First-principles data

DFT-r2SCAN run on V6IrAl (321) surface (space group Pm-3) finished: surface energy γ = 3.04 J/m²
r2SCAN+rVV10 run on Cs2Pb2Se3 (space group I2_13) finished: average volume per atom = 45.4 Å³ per atom
r2SCAN+rVV10 run on Sc3Hf2Sb3 (space group P6_3/mcm) finished: K_0 = 99 GPa
DFT-HSE06 run on orthorhombic ZnGeN2 (space group Pna21) finished: computed band-gap energy = 3.25 eV [lab value: band gap 3.2 eV]
DFT-r2SCAN run on Pt5TlSi (001) surface (space group P4/mmm) finished: E_ad of O using r²SCAN = 1.376 eV, ΔE_ads(OOH) at the r²SCAN level = 3.42 eV, ΔE(O*) − ΔE(OOH*) computed with r2SCAN = -2.04 eV
r2SCAN, against HSE06's band edges run on Ca3Ta2O8 (space group I4_1/a), Be_i finished: donor ionization energy = 1.03 eV, acceptor transition level relative to the valence band maximum = 4.98 eV, depth of the defect's deepest level from the nearer band edge = 1.03 eV
r2SCAN+DMFT at 600 K with a fixed double counting, paramagnetic run on Fe3B2 (space group P4/mbm), double counting: fixed, kelvin: 600 finished: charge gap of the paramagnetic DMFT solution = 0.0 eV
DFT-r2SCAN run on Zr3Ge (101) surface (space group P4_2/n) finished: work function Φ = 3.52 eV
DFT-HSE06 run on CsTeF5 (caesium pentafluorotellurate(IV)) (space group Pbcm) finished: computed direct gap E_g^dir = 6.92 eV, computed band gap including spin-orbit coupling = 6.84 eV
DFT-r2SCAN run on ZrSi2O6 (110) surface (space group C2/c) (remark: about 1.4 eV more on a face of like energy) finished: electron affinity (semilocal DFT) = 1.84 eV, E_vac − E_VBM (semilocal DFT) = 7.42 eV
DFT-PBEsol run on MgGa2SiN4 (space group Pmn21) finished: elastic shear modulus = 104 GPa, modulus of elasticity in tension = 262 GPa
DFT-r2SCAN run on PtAg3 (100) surface (space group Pm-3m) finished: surface energy γ = 1.28 J/m²
DFT-r2SCAN run on kesterite-type copper magnesium tin selenide finished: formation energy = -0.62 eV per atom
DFT-r2SCAN run on CaPd2Ge2 (space group I4/mmm) finished: elastic shear modulus = 32 GPa, modulus of elasticity in tension = 86 GPa
DFT-r2SCAN run on Dy2InSe (space group Cmcm), neutral In vacancy, In-rich finished: formation enthalpy = 2.12 eV
DFT-HSE06 run on Na4TiO4 (sodium orthotitanate) (space group P-1) finished: average volume per atom = 14.0 Å³ per atom